1. DyTmO2(CN2) in P3m1: r2SCAN electron effective mass m* 0.71 m_0
2. InY3Te6 in #36: r²SCAN+rVV10 electron effective mass m* 0.63 m_0
3. Rb4V3F10 in I4/mmm: r²SCAN+U electron effective mass m* 0.66 m_0
4. SnPb3Br8 in #166: r²SCAN+rVV10 electron effective mass m* 0.50 m_0
5. C8H8OS2 in #4: r²SCAN+rVV10 electron effective mass m* 6.40 m_0
6. UCs4Br7 in #12: r²SCAN+U electron effective mass m* 2.00 m_0
7. C12H10N4O2 in #14: r²SCAN+rVV10 electron effective mass m* 2.70 m_0
8. C6H12O4 in P2/c: r²SCAN+rVV10 electron effective mass m* 16.00 m_0
9. C20H11ClN2O2 in #2: r²SCAN+rVV10 electron effective mass m* 3.50 m_0
10. HgBr in I4/mmm: r²SCAN+rVV10 electron effective mass m* 0.36 m_0
11. HfP2S7 in #70: r²SCAN+rVV10 electron effective mass m* 1.70 m_0
12. Nb2Sr6O11 in #1: r2SCAN electron effective mass m* 2.10 m_0